Calculations on a surface N atom (bonded to 2 Si, and to F of the adsorbate; accepting an H bond from O; 1.4 Å below the adsorbate-free surface's top heavy atom) beside reacted F2 (split into HF (with H from the slab, with no bond to the surface) and F (on N)) on β-Si3N4(0001) with 6.0 OH and 6.0 NH per nm² (coverage 0.67 per nm²) with r2SCAN+rVV10 (remark: the surface is metastable, as it has a lower form; other products may be lower) yield a shortest bond length N-Si of 1.72 Å, a longest bond length N-Si of 1.75 Å, a bond length N-F (to the adsorbate) of 1.45 Å and a hydrogen-bond length from H to its acceptor (accepted from O) of 2.31 Å.
Calculations on gaseous GaClBr (name: bromochlorogallium) with ωB97M-V//ωB97X-D3(BJ) yield a Ga 4s share of the extra electron's orbital in the relaxed anion of 39 %, a Br 4p share of the extra electron's orbital in the relaxed anion of 28 %, a Cl 3p share of the extra electron's orbital in the relaxed anion of 17 %, a Ga 4p share of the extra electron's orbital in the relaxed anion of 13 % and a root-mean-square radius of the extra electron's orbital in the relaxed anion of 2.2 Å.
Calculations on the clean (101) surface of anatase TiO2 with 2.6 O nm⁻² exchanged for F at a ratio of 2 F per O (surface area of 1.16 nm² per cell) with HSE06//r2SCAN+rVV10 yield a highest occupied level of the slab (relative to vacuum) of -9.57 eV and a lowest unoccupied level of the slab (relative to vacuum) of -5.69 eV.
With DFT (r2SCAN), we obtain for Mo_i in corundum (Al2O3) (ground-state configuration in each charge state) (remark: not checked against measurements) a relaxation volume (charge +1, Fermi level at the valence band top) of 18.7 Å³ and a relaxation volume (charge +1, Fermi level at the conduction band bottom) of 26.6 Å³.
Calculations on gaseous AlH(nPr) (name: hydrido(propyl)aluminium) with B2GP-PLYP-D3(BJ)//ωB97X-D3(BJ) (remark: not checked against measurements) yield a vertical ionization energy of 7.12 eV, a vertical electron affinity of 0.50 eV, an adiabatic electron affinity of 0.89 eV and an anion vertical detachment energy of 1.16 eV.
With rev-vdW-DF2, we obtain for MoH* + H* → Mo* + H2* on Mo5Si3 (110), Si-terminated surface (remark: this method puts whole depositions too far uphill) a reaction energy (each species adsorbed separately) of 1.07 eV.
With HISS + transition-state theory with a kT/h prefactor, we obtain for a regular Si-O bond near the interface of SiO2 on the polar faces of GaN (1.3 Å into the amorphous SiO2 from interface 1, the Ga face, (0001), of GaN against SiO2, total charge 0, reaction: Si-O + HF → Si-F + H-O) (remark: one path at one site in one model; not checked against measurements) a log10 of the zero-point-corrected forward rate per second (at 125 °C) of -11.2, a log10 of the zero-point-corrected forward rate per second (at 400 °C) of -1.1, a log10 of the zero-point-corrected reverse rate per second (at 125 °C) of -16.2 and a log10 of the zero-point-corrected reverse rate per second (at 400 °C) of -4.1.
With DFT (r2SCAN), we obtain for V_O with 2 added H near the a-HfO2/a-InGaZn4O7 interface (0.6 Å into the a-InGaZn4O7 from interface 1) (remark: one site in one model; not checked against measurements) a binding energy (positive if bound) relative to 2 free H atoms (charge +1 before and after) of 4.06 eV and a binding energy (positive if bound) relative to 2 free H atoms (charge 0 before and after) of 4.82 eV.
With LAK on r2SCAN geometries, we obtain for heavily doped GaAs (F-43m) with 3.7% substitution of As by Ge ([Ge] = 8.1×10²⁰ cm⁻³) (periodic dopants in the neutral charge state, lattice vectors of the r2SCAN-relaxed undoped host, spin-orbit effects omitted) (remark: not checked against measurements) a shift of the valence band edge on doping (aligned at the host's cores) of 0.172 eV, a spectral weight kept by the valence band edge of 89 %, a share of the valence band edge on Ge of 9.3 %, a shift of the conduction band edge on doping (aligned at the host's cores) of 0.067 eV, a spectral weight kept by the conduction band edge of 95 % and a share of the conduction band edge on Ge of 0.6 %.
Calculations on the Ge_Si–V_O center in low quartz (SiO2) (charge +1, spin 1/2, about C1 symmetry, nucleus: O with 1 Si at 1.61 Å and 1 Ge at 1.75 Å, 1.75 Å from the atom with the most spin, the 2nd highest in isotropic coupling's size of 3 such) with PBEsol on HSE06 geometries (remark: this charge is never the stable one) yield an isotropic ¹⁷O hyperfine coupling a of -80.5 MHz, an axial ¹⁷O hyperfine coupling b (A∥ = a + 2b) of -12.4 MHz, a quadrupole coupling eQVzz/h of ¹⁷O of -6.35 MHz and a net spin on the atom (in its Voronoi cell) of 0.078 electrons.
Calculations on the reaction CH2NH2* → CH2NH* + H* on Si-terminated hexagonal MoSi2(10-11) with r2SCAN+rVV10//rev-vdW-DF2 (remark: the same calculation in rev-vdW-DF2 missed its lab check; the surface itself rearranges) yield an activation barrier from the adsorbed reactant of 1.01 eV.
With scalar-relativistic r2SCAN, we obtain for the isolated neutral Li–Na diatomic system (in the lowest electronic state located) an energy of the next electron configuration found above the lowest (1.1 Å apart) of 0.90 eV, an energy of the next electron configuration found above the lowest (1.2 Å apart) of 0.83 eV, an energy of the next electron configuration found above the lowest (1.3 Å apart) of 0.79 eV, an energy of the next electron configuration found above the lowest (1.4 Å apart) of 0.78 eV, an energy of the next electron configuration found above the lowest (1.5 Å apart) of 0.79 eV and an energy of the next electron configuration found above the lowest (1.6 Å apart) of 0.82 eV.